DFT results

Cu2 O4 Y1 in No. 88, Gd atom occupying an Y lattice site, substitution level 1/4 / HISS / net spin moment of the cell 11 μB / largest spin moment on one atom 6.955 μB
Ag2 S3 Sn1 Te1 Zn1 in No. 1, P atom occupying a Te lattice site, substitution level 1/4 / r2SCAN+rVV10 / net spin moment of the cell 0.995 μB / largest spin moment on one atom 0.252 μB
Ti2Si5C7 in R3m, P substituting for Si (site 2 of 5), 20% P / DFT-PBEsol (remark: doubtful: the moment doesn't fit the electron count, so bands are partly filled on this k-mesh) / net spin moment of the cell 0.690 μB / largest spin moment on one atom 0.277 μB
Li2O in Pnma, Fe substituting for Li (3-fold site), 1 in 16 / MGGAC / net spin moment of the cell 3.002 μB / largest spin moment on one atom 2.813 μB
Ba3CaRu2O9 in P63/mmc, Cl substituting for O (next to 1 Ru), 1 in 18 / r2SCANh (remark: not the ground state) / net spin moment of the cell 7 μB / largest spin moment on one atom 1.695 μB
Hf2 O9 Pb3 Sn1 in No. 156, P atom occupying an O lattice site (site 2 of 3), substitution level 1/18 / DFT (r2SCAN) (remark: doubtful) / net spin moment of the cell 0.500 μB / largest spin moment on one atom 0.230 μB
chalcopyrite ZnSiP2, Rh atom occupying a Zn lattice site, substitution level 1/8 / DFT-PBEsol (remark: doubtful) / net spin moment of the cell 0.202 μB / largest spin moment on one atom 0.053 μB
YScInN3 in P2/m, neutral Y vacancy, 24-atom cell / r2SCAN+D3(BJ) / net spin moment of the cell 3 μB / largest spin moment on one atom 0.522 μB